DFT results

Bi3RhMg4Rb4 [#12] was studied in r2SCAN, where its modulus of rigidity equals 12 GPa and its Young modulus equals 29 GPa.

Nb2CSe2 [#164] was studied in r2SCAN, where its modulus of rigidity equals 38 GPa and its Young modulus equals 92 GPa.

Within r2SCAN+rVV10, ramsdellite manganese dioxide is found to have a modulus of rigidity of 90 GPa and a Young modulus of 226 GPa.

Sn23Sr7Sb2O32 [#1] was studied in r2SCAN, where its modulus of rigidity equals 19 GPa and its Young modulus equals 48 GPa.

Within r2SCAN, In2W3O12 [P213] is found to have a modulus of rigidity of 23 GPa and a Young modulus of 59 GPa.

Within LDA, Sn4ZnPt5Pd4Sc5 [#82] is found to have a modulus of rigidity of 36 GPa and a Young modulus of 101 GPa.

rubidium chromate [#62] was studied in r2SCAN+U, where its modulus of rigidity equals 14 GPa and its Young modulus equals 36 GPa.

Within r2SCAN, Zr2LaN3 [#194] is found to have a modulus of rigidity of 134 GPa and a Young modulus of 332 GPa.